DFT results

[r²SCAN+rVV10//rev-vdW-DF2] Mo(321) with adsorbed BCl₃ (remark: the same calculation in rev-vdW-DF2 missed its lab check on binding energies; some starts fell apart, so it may be short-lived): harmonic Gibbs free energy of adsorption at 10 Pa and 200 °C = -1.44 eV, harmonic Gibbs free energy of adsorption at 10 Pa and 300 °C = -1.19 eV, harmonic Gibbs free energy of adsorption at 10 Pa and 400 °C = -0.95 eV